DFT results

With r²SCAN+rVV10, we obtain for O2 on α-SiO2(0001) (quartz) with 9.7 F/nm² (not dissociated, surface concentration 0.70E14 cm-2) a shortest nonbonded distance from adsorbate O to surface Si of 3.39 Å and a largest change in O-O bond length on adsorption of 0.000 Å.